Simulation summary

Task: estimate the r²SCAN+D3(BJ) result for tetragonal MgSe₃Zn₂ (P4̄m2).
Answer: hole effective mass mh* harmonically averaged over directions 0.457 m_e

Task: estimate the DFT-r2SCAN result for trigonal ordered Cd₀.₈₇₅Hg₀.₁₂₅Te (P3m1).
Answer: hole effective mass mh* harmonically averaged over directions 0.224 m_e

Task: estimate the BEEF-vdW result for trigonal C₄HfSnTi₂ (P3m1) (remark: doubtful).
Answer: hole effective mass mh* harmonically averaged over directions 0.794 m_e

Q: What does DFT-r2SCAN give for tetragonal GaInLi₂S₄ (I4̄)?
A: The hole effective mass mh* harmonically averaged over directions is 0.709 m_e.

Q: What does TM give for trigonal CsSbSn (P3m1) (remark: doubtful: the gap is so narrow that the bands may be inverted)?
A: The hole effective mass mh* harmonically averaged over directions is 0.184 m_e.

Q: What does DFT-r2SCAN give for tetragonal ordered Rb₂Se₀.₅Te₀.₅ (P4/mmm) (remark: doubtful)?
A: The hole effective mass mh* harmonically averaged over directions is 2.740 m_e.

Q: What does OFR2 give for LiGeP (R3m)?
A: The hole effective mass mh* harmonically averaged over directions is 0.472 m_e.

Task: estimate the DFT (LDA) result for monoclinic CdCl₂FTl (P2₁/m) (remark: doubtful).
Answer: hole effective mass mh* harmonically averaged over directions 2.487 m_e

Task: estimate the v2-sregTM result for triclinic In₂Se₅Sn (P1).
Answer: hole effective mass mh* harmonically averaged over directions 0.566 m_e

Q: What does DFT-r2SCAN give for monoclinic CO₈Si₃ (C2)?
A: The hole effective mass mh* harmonically averaged over directions is 2.183 m_e, the Voigt–Reuss–Hill shear modulus is 54.38 GPa, the E_VRH is 110.2 GPa, the maximum zone-centre phonon frequency ω_max of the modelled cell is 1198 cm⁻¹, the enthalpy of mixing ΔH_mix from the P41212 end members SiO₂ and CO₂ is 35.67 meV atom⁻¹ and the Poisson's ratio νH in the Hill approximation is 0.014.

Q: What does DFT-r2SCAN give for rhombohedral Ge₂SSn₂Te₃ (R3m)?
A: The hole effective mass mh* harmonically averaged over directions is 0.330 m_e.

Q: What does DFT-r2SCAN give for InAl2As2P (Pm)?
A: The hole effective mass mh* harmonically averaged over directions is 0.252 m_e.

Task: estimate the DFT-PBEsol result for orthorhombic ordered AlAs₀.₄Sb₀.₆ (Imm2).
Answer: hole effective mass mh* harmonically averaged over directions 0.324 m_e, Voigt–Reuss–Hill shear modulus 32.49 GPa, E_VRH 82.55 GPa, Poisson's ratio νH in the Hill approximation 0.270 and Vickers hardness (empirical model) 4.907 GPa

Q: What does mBEEF give for tetragonal rubidium tellurate (I4/mmm)?
A: The hole effective mass mh* harmonically averaged over directions is 2.635 m_e.

Q: What does mBJ give for orthorhombic Al₂As₃Ga (C222₁)?
A: The hole effective mass mh* harmonically averaged over directions is 0.268 m_e.

Q: What does DFT-r2SCAN give for rhombohedral Ca₂IO₆Sc (R3)?
A: The hole effective mass mh* harmonically averaged over directions is 1.067 m_e.

Q: What does DFT-HSE06 give for cubic Ba₂CrO₆Sb (Fm3̄m) (remark: doubtful)?
A: The hole effective mass mh* harmonically averaged over directions is 2.646 m_e.

Task: estimate the r²SCAN+SOC result for TaNbN2 (Pmm2) (remark: doubtful).
Answer: hole effective mass mh* harmonically averaged over directions 0.166 m_e

Task: estimate the MS0 result for trigonal Be₂HgTe₆Zn₃ (P3m1).
Answer: hole effective mass mh* harmonically averaged over directions 0.266 m_e

Task: estimate the DFT-r2SCAN result for monoclinic As₂CdHgP₂Sr₄ (Pm).
Answer: hole effective mass mh* harmonically averaged over directions 0.139 m_e

Q: What does DFT-PBEsol give for Ti2Hf5C7 (R3m) (remark: doubtful)?
A: The hole effective mass mh* harmonically averaged over directions is 1.137 m_e.

Task: estimate the vdW-DF3-opt2 result for Cs3RbPd2Se4 (C2).
Answer: hole effective mass mh* harmonically averaged over directions 1.140 m_e

Q: What does DFT-HSE06 give for orthorhombic AsCs₂PSi (Ima2)?
A: The hole effective mass mh* harmonically averaged over directions is 0.774 m_e, the Voigt–Reuss–Hill shear modulus is 8.82 GPa, the E_VRH is 22.42 GPa, the maximum zone-centre phonon frequency ω_max of the modelled cell is 470.8 cm⁻¹, the enthalpy of mixing ΔH_mix from the Ibam end members Cs₂SiP₂ and Cs₂SiAs₂ is 2.390 meV atom⁻¹ and the Poisson's ratio νH in the Hill approximation is 0.270.

Q: What does DFT-PBEsol give for ZnAlBTe4 (I-4) (remark: doubtful)?
A: The hole effective mass mh* harmonically averaged over directions is 0.659 m_e.

Q: What does DFT-r2SCAN give for cubic IrSbZr (F4̄3m)?
A: The hole effective mass mh* harmonically averaged over directions is 0.339 m_e, the Voigt–Reuss–Hill shear modulus is 77.14 GPa, the E_VRH is 199.9 GPa, the elastic stiffness coefficient c11 is 261.3 GPa and the elastic stiffness coefficient c12 is 114.4 GPa.

Task: estimate the HSE06+D3(BJ) result for orthorhombic AlCl₄In₃O₄ (Fmm2).
Answer: hole effective mass mh* harmonically averaged over directions 1.533 m_e, Voigt–Reuss–Hill shear modulus 27.24 GPa, E_VRH 67.34 GPa, maximum zone-centre phonon frequency ω_max of the modelled cell 716.5 cm⁻¹, enthalpy of mixing ΔH_mix from the Pmmn end members InOCl and AlOCl 30.53 meV atom⁻¹ and Poisson's ratio νH in the Hill approximation 0.236

Task: estimate the revTPSS result for trigonal Be₃Hg₂Te₆Zn (P3m1).
Answer: hole effective mass mh* harmonically averaged over directions 0.225 m_e

Task: estimate the DFT-PBEsol result for rhombohedral AuF₆Na (R3̄).
Answer: hole effective mass mh* harmonically averaged over directions 4.384 m_e, elastic stiffness coefficient c11 12.66 GPa, elastic stiffness coefficient c12 10.85 GPa, elastic stiffness coefficient c13 16.29 GPa and elastic stiffness coefficient c33 45.98 GPa

Task: estimate the MS1 result for orthorhombic Br₂Cl₂CsLi₂Rb (Amm2) (remark: doubtful).
Answer: hole effective mass mh* harmonically averaged over directions 2.602 m_e

Q: What does DFT-HSE06 give for cubic F₆MgTl₂Zn (Fm3̄m)?
A: The hole effective mass mh* harmonically averaged over directions is 1.638 m_e.

Task: estimate the BLYP+D3(BJ) result for tetragonal F₆InNaRb₂ (I4/m) (remark: doubtful).
Answer: hole effective mass mh* harmonically averaged over directions 3.485 m_e

Task: estimate the DFT-PBEsol result for rhombohedral Li₂Na₂P₂Sr (R3̄m) (remark: doubtful).
Answer: hole effective mass mh* harmonically averaged over directions 0.406 m_e